DFT results

Task: estimate the r2SCAN+rVV10 result for C<sub>11</sub>H<sub>8</sub>Cl<sub>2</sub>N<sub>2</sub>OZn (C2/c, no. 15).
Answer: elastic constant C<sub>46</sub> 0.5 GPa

Task: estimate the r2SCAN+rVV10 result for W(PO<sub>4</sub>)<sub>2</sub> (P-3m1, no. 164).
Answer: elastic constant C<sub>11</sub> 295 GPa, elastic constant C<sub>12</sub> 98.2 GPa, elastic constant C<sub>13</sub> 44.3 GPa, elastic constant C<sub>33</sub> 67.8 GPa, elastic constant C<sub>44</sub> 62.1 GPa and elastic constant C<sub>14</sub> -16.0 GPa

Task: estimate the DFT (r2SCAN) result for Ca<sub>8</sub>Mg<sub>2</sub>Ga (C2/m, no. 12).
Answer: elastic constant C<sub>11</sub> 32.5 GPa, elastic constant C<sub>12</sub> 14.4 GPa, elastic constant C<sub>13</sub> 16.5 GPa, elastic constant C<sub>22</sub> 38.0 GPa, elastic constant C<sub>23</sub> 18.0 GPa and elastic constant C<sub>33</sub> 36.4 GPa

Q: What does DFT (r2SCAN) give for YAg<sub>2</sub>BiS<sub>4</sub> (P2/m, no. 10)?
A: The elastic constant C<sub>11</sub> is 74.4 GPa, the elastic constant C<sub>12</sub> is 51.6 GPa, the elastic constant C<sub>13</sub> is 54.8 GPa, the elastic constant C<sub>22</sub> is 123 GPa, the elastic constant C<sub>23</sub> is 54.1 GPa and the elastic constant C<sub>33</sub> is 113 GPa.